formula & symmetry & case & theory & remark & result \\
\hline
monoclinic HfO$_{2}$ & No. 14 & iron interstitial (Fe$_\text{i}$), net spin 3 μB at charge +1 and 2 μB at charge 0 & DD-r2SCAN & such values missed their lab check & relaxation energy in charge state +1, from the equilibrium geometry of charge state 0 1.14 eV \\
4H-SiC & No. 186 & germanium–magnesium complex (GeSi–MgSi), on the hexagonal site of Si and the quasi-cubic site of Si, net spin 3 μB at charge +1 and 2 μB at charge 0 & HISS & the pair isn't bound at some charges; such values missed their lab check & relaxation energy in charge state +1, from the equilibrium geometry of charge state 0 0.39 eV; HR factor, q = +1, starting at the q = 0 geometry 6.2; ħΩ (charge +1, +1/0 configuration coordinate) 55 meV; relaxation energy in charge state 0, from the equilibrium geometry of charge state +1 0.44 eV; HR factor, q = 0, starting at the q = +1 geometry 6.3; ħΩ (charge 0, +1/0 configuration coordinate) 62 meV \\
alpha-quartz SiO2 & P3221 & Ge on Si's site next to a vacancy of O, net spin 0 μB at charge 0 and 1 μB at charge -1 & HSE & the same atoms are lower as another defect; such values missed their lab check & relaxation energy in charge state 0, from the equilibrium geometry of charge state -1 1.98 eV; HR factor, q = 0, starting at the q = -1 geometry 82; ħΩ (charge 0, 0/-1 configuration coordinate) 21 meV; ħΩ (charge -1, 0/-1 configuration coordinate) 23 meV; photoluminescence linewidth at 0 K for recombination of a valence-band hole with the defect in charge state -1 0.62 eV \\
diamond (C) & - & magnesium–hydrogen complex (Mg$_\text{C}$–H$_\text{i}$), net spin 2 μB at charge +1 and 1 μB at charge 0 & DD-r2SCAN & such values missed their lab check & relaxation energy in charge state +1, from the equilibrium geometry of charge state 0 0.17 eV; HR factor, q = +1, starting at the q = 0 geometry 2.9; ħΩ (charge +1, +1/0 configuration coordinate) 60 meV; relaxation energy in charge state 0, from the equilibrium geometry of charge state +1 0.20 eV; HR factor, q = 0, starting at the q = +1 geometry 2.7; ħΩ (charge 0, +1/0 configuration coordinate) 73 meV \\